formula & case & functional & remark & result \\
\hline
W_Zn-H complex near the a-HfO$_{2}$/a-InGaZn$_{4}$O$_{7}$ interface & 0.3 Å from interface 1 on the amorphous HfO$_{2}$ side & r2SCAN & one site in one model; one charge is only metastable; includes a wider rearrangement of the stack; the same calculation in HSE06 missed its lab check & thermodynamic transition level ε(+3/+2) relative to the valence band maximum of amorphous InGaZn$_{4}$O$_{7}$ 2.66 eV \\
C-on-O substitutional defect near the amorphous Al$_{2}$O$_{3}$/amorphous InGaZn$_{4}$O$_{7}$ heterointerface & 0.3 Å from interface 1 on the amorphous Al$_{2}$O$_{3}$ side & r2SCAN & one site in one model; includes a wider rearrangement of the stack; the same calculation in HSE06 missed its lab check & thermodynamic transition level ε(+4/+2) relative to the valence band maximum of amorphous InGaZn$_{4}$O$_{7}$ 1.11 eV \\